Calculated properties

1. Li4CuCl5 in R3m: HSE06 formation energy -1.70 eV per atom
2. MnPd4 in I4/m: r2SCAN (remark: not the ground state) formation energy -0.30 eV per atom
3. W8Sn in I4/mmm: r2SCAN formation energy 0.18 eV per atom
4. RhPt2B in Pmmn: r2SCAN formation energy -0.21 eV per atom
5. Ga3SeS2 in Cm: r2SCAN (remark: doubtful: it includes the strain energy of another functional's geometry) formation energy -0.74 eV per atom
6. Zr4WGe3 in I4/mcm: r2SCAN+rVV10 formation energy -0.75 eV per atom
7. RuRhPt2Co2Al6 in I4mm: WC (remark: doubtful: it includes the strain energy of another functional's geometry) formation energy -0.82 eV per atom
8. SrPbSe2 in R-3m: MS0 (remark: doubtful: it includes the strain energy of another functional's geometry) formation energy -1.35 eV per atom
9. CaIrGaAl in R3m: PBEsol formation energy -0.58 eV per atom
10. ZrSn3S4Se4 in C2/m: r2SCAN+D3(BJ)-ATM formation energy -0.75 eV per atom
11. Mg7PbS4Se2Te2 in I4mm: PET-OMat-S (machine-learned potential) formation energy -1.03 eV per atom
12. BaAuIn2Ge in I4mm: LDA formation energy -0.57 eV per atom
13. Hf2Zr2VSe10 in C2/m, ultrathin sheet, 1-layer-thick film: SOGGA (remark: doubtful: it includes the strain energy of another functional's geometry) formation energy -1.11 eV per atom
14. MgYPd2 in P4/mmm: r2SCAN+D3(BJ) formation energy -0.80 eV per atom
15. BaSrPt in P3m1: r2SCAN formation energy -0.70 eV per atom
16. Au6CuIn2 in P42/mnm: HSE06 (remark: doubtful: it includes the strain energy of another functional's geometry) formation energy -0.14 eV per atom
17. In5Se in Cm: LDA (remark: doubtful: it includes the strain energy of another functional's geometry) formation energy -0.12 eV per atom
18. Pb2CdHgSn4Se8 in P2/m: PET-OMAD-S (machine-learned potential) formation energy -0.42 eV per atom
19. Ga3As2N in Cmc21: PBEsol formation energy -0.30 eV per atom
20. Nb2MoCo in Fm-3m: SevenNet-l3i5 (machine-learned potential) formation energy -0.06 eV per atom
21. Sn5Pb3Se8 in Cm: r2SCAN-L (remark: doubtful: it includes the strain energy of another functional's geometry) formation energy -0.53 eV per atom
22. Zr4NbC2N3 in R3m: PBEsol formation energy -1.40 eV per atom
23. SnGe4S2Se3 in R3m: PBEsol formation energy -0.29 eV per atom
24. Nb2O5 in Pbam: MACE-MPA-0 (machine-learned potential) formation energy -2.66 eV per atom [measured: Nb2O5 (phase not stated): formation enthalpy -1898.7 kJ/mol]